DFT results

When HfTaIr4B4 (space group P1) is calculated with r2SCAN, the K0 is 294 GPa.

We ran r2SCAN on rock-salt TaC (space group Fm-3m) and found that its mass per unit volume is 14.43 g/cm^3, its atomization energy per atom is 8.47 eV per atom and its density of states at the Fermi energy is 0.299 per eV per atom. In the lab, TaC (Fm-3m) shows a density of 14.3 g/cm³ (298 K) and a cohesive energy of 391 kcal/mol.